Calculated properties

r2SCAN predicts that TiAlCo4 (space group F-43m) (remark: doubtful: two programs disagree under PBEsol) has a magnetic moment of 0.88 μB per atom.
PBEsol gives BaCd3Te4 (space group P4/mmm) a heat of formation of -0.52 eV per atom.
PBEsol predicts that Be2AsN3 (space group Cmc2_1) has a conduction-band effective mass of 0.54 mₑ.
vdW-DF-cx gives MgHg2Se2Te (space group Imm2) a heat of formation of -0.49 eV per atom.
BEEF-vdW predicts that CuAl4 (space group R-3m) (on the lattice of AgAl4) has a density of electronic states g(E) within roughly 0.2 eV on either side of the Fermi level of 0.408 states/eV per atom, a polarization-averaged intraband plasma energy of 8.845 eV, an unscreened plasma energy in the basal plane of 9.137 eV, an intraband plasma energy for polarisation parallel to the c axis of 8.229 eV, a (ρλ)_avg over directions of 7.700 10⁻¹⁶ Ω m² and a ρλ figure of merit for basal-plane transport of 7.210 10⁻¹⁶ Ω m².
PET-OMAD-S (machine-learned potential) predicts that In2AlSb3 (space group Imm2) has a cell volume per atom of 32.6 Å³/atom.
EAM (force field) gives Ta3WCo2 (space group Fmm2) (+1.5% biaxial strain in the (001) plane, other dimensions held) a lowest zone-center optical phonon frequency (negative if imaginary) of 80.28 cm⁻¹.
HSEsol+SOC predicts that CsLiO2Cl (space group Cm) has a calculated band gap of 0.00 eV.